First-principles data

At the DFT (PBE) level, La2AlLuO6 in Pm (+0.8% biaxial strain in the (001) plane) (remark: doubtful) shows a harmonic mean of the directional hole effective masses of 3.140 m0.
According to DFT (PBEsol), InGa3N4 in P3m1 (-3% uniaxial strain along [0001], other dimensions held) has a harmonic mean of the directional hole effective masses of 0.457 m0, an energy relative to the unstrained structure of 13.39 meV per atom and a uniaxial stress (tension positive) of -10.91 GPa.
According to optB88-vdW, YTaBr7Cl in P1 (+1.2% biaxial strain in the (100) plane) (remark: doubtful) has a harmonic mean of the directional hole effective masses of 1.585 m0.
At the DFT (PBE) level, SnSiO4 in P2 shows a harmonic mean of the directional hole effective masses of 5.659 m0.
At the r2SCAN+D3(BJ) level, AlBNAs in P-6m2 shows a harmonic mean of the directional hole effective masses of 0.191 m0.
At the AM05 level, a sheet of Zr3Cl4F2 (+1.5% uniaxial strain in its plane, at right angles to a shortest lattice vector) shows a harmonic mean of the directional hole effective masses of 0.504 m0.
At the PBEsol+D3(BJ) level, ordered Ga0.5Al0.5As in Cm (+2% biaxial strain in the (001) plane) shows a harmonic mean of the directional hole effective masses of 0.160 m0.
According to DFT (r2SCAN), Sr2OI2 in Cmmm (remark: doubtful) has a harmonic mean of the directional hole effective masses of 0.567 m0.
According to DFT (PBE), ordered Hf0.5Zr0.5Ge0.5Si0.5O4 in I-4 (remark: doubtful) has a harmonic mean of the directional hole effective masses of 1.520 m0.
At the DFT (PBEsol) level, a freestanding sheet of GeSe (+2.4% uniaxial strain along a shortest lattice vector, other dimensions held) shows a harmonic mean of the directional hole effective masses of 0.151 m0, an energy relative to the unstrained structure of 3.613 meV per atom and a σ2D (uniaxial, tensile positive) of 1.310 N/m.
According to DFT (r2SCAN), W2SSe3 in P3m1 (-0.5% uniaxial strain along [1-100]) has a harmonic mean of the directional hole effective masses of 0.745 m0.
According to DFT (PBEsol), Te2MoO9 in Cmmm (remark: doubtful) has a harmonic mean of the directional hole effective masses of 1.511 m0.
At the PBE+D3(BJ) level, ordered WSe1.5Te0.5 in P3m1 (+1% biaxial strain in the (0001) plane) shows a harmonic mean of the directional hole effective masses of 0.881 m0, an energy relative to the unstrained structure of 2.646 meV per atom and a direction-averaged in-plane stress σip (positive for tension) of 2.057 GPa.
According to DFT-LDA, spinel Na2WO4 (+2.4% biaxial strain in the (001) plane, other dimensions held) has a harmonic mean of the directional hole effective masses of 4.213 m0.
At the DFT (PBE) level, α-NaH2N (+4.5% uniaxial strain along [001], other dimensions held) (remark: doubtful) shows a harmonic mean of the directional hole effective masses of 2.885 m0.
According to DFT (PBE), In4Ga2P3As3 in Cm (remark: doubtful: the gap is so narrow that the bands may be inverted) has a harmonic mean of the directional hole effective masses of 0.060 m0.
According to optB88-vdW, Cd3Zn3S5Se in Cm (-0.5% biaxial strain in the (001) plane) has a harmonic mean of the directional hole effective masses of 0.358 m0.
According to WC, a freestanding sheet of PbHgSe2 (+0.75% biaxial strain in its plane) (remark: doubtful: the gap is so narrow that the bands may be inverted) has a harmonic mean of the directional hole effective masses of 0.066 m0.
At the vdW-DF-cx level, a sheet of SnPt2S2Te3Se (+1.2% uniaxial strain along a shortest lattice vector) shows a harmonic mean of the directional hole effective masses of 0.854 m0.
According to DFT (PBEsol), Ba2SnTiO6 in Amm2 (+0.5% uniaxial strain along [001]) (remark: doubtful) has a harmonic mean of the directional hole effective masses of 1.128 m0.
At the DFT (PBEsol) level, ordered Hf0.5Zr0.5GeO4 in Pmm2 (remark: doubtful) shows a harmonic mean of the directional hole effective masses of 1.026 m0.
According to DFT (PBEsol), ZnGeTi2O6 in R3 has a harmonic mean of the directional hole effective masses of 6.685 m0.
According to DFT (PBE), MgTiO3 in C2/m (+1% biaxial strain in the (001) plane) has a harmonic mean of the directional hole effective masses of 2.435 m0.
According to mBJ, LiBS2 in R3m (at 2 GPa) has a harmonic mean of the directional hole effective masses of 0.939 m0.